Computed values

Within SOGGA11, As substituting for Se (site 2 of 2) in LaLuCu2O2Se2 (P4mm) (1 in 8) (remark: doubtful: it includes the strain energy of another functional's geometry) is found to have a ΔE_sub of 1.15 eV.

Within MACE-MPA-0 (machine-learned potential), boron on the carbon site (BC) in tetragonal Ta4NbC4 (I4/m, no. 87) (1 of 16 replaced) is found to have a ΔE_sub of 0.28 eV.

Within LDA, In substituting for Al in Al2O3 (Pbcn) (1 in 16) (remark: doubtful: it includes the strain energy of another functional's geometry) is found to have a ΔE_sub of 4.80 eV.

Pb substituting for Cu in MgCu2GeTe4 (I-42m) (1 in 10) was studied in PET-OMat-S (machine-learned potential), where its ΔE_sub equals 0.64 eV.

Within PBEsol, Pt substituting for Pd (next to 6 Au and 6 Pd) in Pd5Au6 (C2/m) (1 in 15) is found to have a ΔE_sub of 0.11 eV.

Gallium on the silicon site (GaSi) in tetragonal Ni6SiS2 (I4mm, no. 107) (1 of 4 replaced) was studied in r²SCAN, where its ΔE_sub equals 0.40 eV.

Within PBEsol, antimony on the phosphorus site (SbP) (site 1 of 2) in TiP-type ZrP (1 of 16 replaced) is found to have a ΔE_sub of 2.69 eV.

Cobalt on the nickel site (CoNi) in rhombohedral IrNi3Si4 (R3, no. 146) (1 of 12 replaced) was studied in N12 (remark: doubtful: it includes the strain energy of another functional's geometry), where its ΔE_sub equals -0.50 eV.

Within r2SCAN+rVV10+SOC, indium on the gold site (InAu) (site 1 of 2) in tetragonal Au3Ag (I4/mmm, no. 139) (1 of 24 replaced) (remark: doubtful: it includes the strain energy of another functional's geometry) is found to have a ΔE_sub of -0.47 eV.

Within SevenNet-0 (machine-learned potential), carbon on the nitrogen site (CN) in monoclinic Ca2Fe2Ge2N (C2/m, no. 12) (1 of 4 replaced) is found to have a ΔE_sub of 1.31 eV.

Manganese on the tungsten site (MnW) in ReO3-type WO3 (1 of 8 replaced) was studied in PBEsol (remark: doubtful), where its ΔE_sub equals 6.19 eV.

Silicon on the antimony site (SiSb) (site 3 of 3) in monoclinic Ga6AlAs4Sb3 (Cm, no. 8) (1 of 9 replaced) was studied in r2SCAN+SOC (remark: doubtful: it includes the strain energy of another functional's geometry), where its ΔE_sub equals 0.65 eV.

Antimony on the selenium site (SbSe) (site 2 of 3) in monoclinic TiMo3S5Se3 (Cm, no. 8) (1 of 6 replaced) was studied in HSE06 (remark: doubtful: it includes the strain energy of another functional's geometry), where its ΔE_sub equals 2.23 eV.

Within BEEF-vdW, palladium on the rhodium site (PdRh) in cubic NbRhNi4 (F-43m, no. 216) (1 of 4 replaced) is found to have a ΔE_sub of -0.13 eV.

Within SevenNet-l3i5+D3(BJ) (machine-learned potential), lithium on the gallium site (LiGa) in chalcopyrite AgGaTe2 (1 of 8 replaced) is found to have a ΔE_sub of -0.27 eV.

Sn substituting for As (site 2 of 2) in In5P2As3 (F222) (1 in 9) was studied in LDA (remark: doubtful: it includes the strain energy of another functional's geometry), where its ΔE_sub equals 1.36 eV.

Magnesium on the gallium site (MgGa) (next to 3 As and 1 P) in monoclinic Ga2AlPAs2 (C2, no. 5) (1 of 12 replaced) was studied in HSE06 (remark: doubtful: it includes the strain energy of another functional's geometry), where its ΔE_sub equals 1.01 eV.

I substituting for Te in Sc6RuTe2 (P31m) (1 in 6) was studied in PBEsol, where its ΔE_sub equals 0.99 eV.

Arsenic on the tellurium site (AsTe) in tetragonal ordered Mg0.5Hg0.5Te (I-42d, no. 122) (1 of 20 replaced) was studied in AM05 (remark: doubtful: it includes the strain energy of another functional's geometry), where its ΔE_sub equals 1.45 eV.

Phosphorus on the copper site (PCu) (site 2 of 2) in famatinite-type Cu3AsSe4 (1 of 12 replaced) was studied in MACE-MPA-0 (machine-learned potential), where its ΔE_sub equals 1.07 eV.

Platinum on the cobalt site (PtCo) in rhombohedral Nb2Fe3Co (R-3m, no. 166) (1 of 4 replaced) was studied in SevenNet-l3i5 (machine-learned potential), where its ΔE_sub equals -0.32 eV.

Within PBEsol, Cd substituting for Mg in Mg2GeO4 (Fd-3m) (1 in 16) is found to have a ΔE_sub of 4.14 eV.

Tungsten on the scandium site (WSc) in rhombohedral ScHCl (R-3m, no. 166) (1 of 8 replaced) was studied in SG4 (remark: doubtful: it includes the strain energy of another functional's geometry), where its ΔE_sub equals 5.18 eV.

Within PBEsol, scandium on the cadmium site (ScCd) in rhombohedral CdCN2 (R-3m, no. 166) (1 of 13 replaced) (remark: doubtful) is found to have a ΔE_sub of -3.40 eV.